fergusonite LuNbO4 [C2/c], Sn substituting for Lu, 1 in 4 / DFT (PBEsol) / ΔE_sub 6.70 eV
vanadium oxydifluoride [Cc], point defect Al_V, 1 in 8 / DFT (r2SCAN) / calculated gap between the highest occupied and lowest unoccupied levels 0.000 eV